Simulation summary

WC-type TaN(11-20) surface, slab thickness = 7.3 Å / optB86b-vdW / work function 4.65 eV [experiment: TaN (phase not stated): work function 4.3 eV (film, approximate, gate metal)]